Calculated properties

Formula	Symmetry	Case	Method	Remark	Result
bare Rh(111) surface	-	ordered monolayer of the alcohol C10H5F17O (R-OH → RO* + ½ H2, R = 1H,1H,2H,2H-perfluorodecyl), surface density 3.22 molecules per nm², 2 in each cell	rev-vdW-DF2	not checked against measurements	energy change per molecule on reaction of the gas with the uncoated surface (negative if energy is released) -0.94 eV; area-normalized reaction energy with respect to the uncoated substrate and the vapor (negative values favorable) -3.0 eV/nm²; WF of the uncoated surface 5.45 eV
amorphous mixed oxide of indium, gallium and zinc in the atomic proportions 3:2:1	-	In atom (bonded to 5 O; to 6 O without the defect; 3.59 Å from the defect) at an O vacancy with one H 3.5 Å away (charge -1; as H on metal; the missing O was bonded to 1 Ga and 3 Zn; the metals nearest to the vacant site are Zn at 1.5 Å, Ga at 1.7 Å, Zn at 2.0 Å, In at 3.3 Å and Ga at 3.5 Å)	r²SCAN	not checked against measurements; a learned potential made the glass; metals trap two of the electrons, and in HSE06 such forms are almost never as stable as charge +1; without the cell's charged background, about 0.2 eV higher per unit of positive charge; with the core hole its sign may differ	In 1s binding energy shift in the initial-state approximation, relative to the In mean in the pristine film 0.17 eV; initial-state In 1s core-level shift (CLS) from the same atom's binding energy in the pristine structure 0.02 eV
TiC	#225	Be dissolved, chemical potentials bounded by the elemental phases or spontaneous vacancy formation, competing compounds not considered	r²SCAN	not checked against measurements	equilibrium interstitial diffusion activation energy Q in the Ti-rich limit, measured from its lowest-energy site 2.17 eV; equilibrium interstitial diffusion activation energy Q in the C-rich limit, measured from its lowest-energy site 2.07 eV
Sb_5 on clean GaAs(110)	-	no reaction with the surface	r²SCAN+rVV10	this method missed its lab check; the flat form isn't level	energy change on going from the flat-lying to the heaped or upright form -0.12 eV